With DFT (PBEsol), we obtain for the orthorhombic MoCo₂B₄ (001) surface [Immm, #71] (18.5 Å thick layer) a density of states within about 0.2 eV of the Fermi level of 0.348 states/eV per atom. Calculations on the (100) surface of alpha-CdSO4 [Pmn21] (6.6 Å film) with DFT (PBE) yield an electron affinity of 4.71 eV. With DFT (PBEsol), we obtain for a neutral Te_Ga center (site 2 of 3) in a sheet of GaTe (36 atoms per supercell) (remark: doubtful) an electron affinity of 4.41 eV. With DFT-LDA, we obtain for the cubic InN (110) surface (8.9 Å thick layer) an ionization potential of 5.55 eV. With DFT-LDA, we obtain for the orthorhombic TiMo (100) surface [Cmmm, #65] (10.9 Å thick layer) a calculated band gap of 0.00 eV. With DFT-LDA, we obtain for ScGaYAlN4 [Pm] a volume of 12.8 Å³ per atom. Calculations on monoclinic ordered Si₀.₃₁₂₅Ge₀.₆₈₇₅ [Pm, #6] with SevenNet-l3i5 (machine-learned potential) yield a volume of 22.7 Å³ per atom. Calculations on trigonal CaCd₂As₂ [P3̄m1, #164] with WC (remark: doubtful: it includes the strain energy of another functional's geometry) yield a formation energy of -0.63 eV per atom.